r2SCAN meta-GGA gives Ti4S5SeTe2 (P3m1) (at 2 GPa) (remark: doubtful) a near-Fermi-level density of states (DOS, window half-width ≈ 0.4 eV) of 0.528 states/eV per atom.
DFT (PBEsol) predicts that NbSc₂SrO₆ (Pmc2₁) has a near-Fermi-level density of states (DOS, window half-width ≈ 0.4 eV) of 0.176 states/eV per atom.
TPSS predicts that Hf₃CN₂ (P6₃22) (biaxially strained by +1.6% in the (0001) plane) has a near-Fermi-level density of states (DOS, window half-width ≈ 0.4 eV) of 0.289 states/eV per atom.
DFT (PBEsol) predicts that Ga₅InN₃Sb₃ (Cm) has a near-Fermi-level density of states (DOS, window half-width ≈ 0.4 eV) of 0.213 states/eV per atom.
DFT (PBEsol) gives TiNbAlC (P-3m1) (P-3m1 order with 17% unlike pairs) a near-Fermi-level density of states (DOS, window half-width ≈ 0.4 eV) of 0.360 states/eV per atom and an energy relative to the P3̄m1 ordering with 0% unlike pairs of -7.503 meV atom⁻¹.
r2SCAN+rVV10 predicts that Ni₅Pd₃Si₈ (Cm) has a near-Fermi-level density of states (DOS, window half-width ≈ 0.4 eV) of 0.278 states/eV per atom.
r2SCAN meta-GGA predicts that Hf3ZrTi2N6 (P-1) (+0.8% biaxial strain in the (001) plane) has a near-Fermi-level density of states (DOS, window half-width ≈ 0.4 eV) of 0.366 states/eV per atom, an energy relative to the unstrained structure of 2.144 meV atom⁻¹ and an average in-plane normal stress (+ tensile, − compressive) of 3.771 GPa.
DFT-LDA predicts that Mo₃VC₂ (Pc) (biaxially strained by +2% in the (001) plane) has a near-Fermi-level density of states (DOS, window half-width ≈ 0.4 eV) of 0.592 states/eV per atom.